First-principles data

formula & space group & theory & V/N [Å³/atom] \\
\hline
Mo$_3$PtB$_4$ & Pmmm & PET-OMat-S (machine-learned potential) & 10.5 \\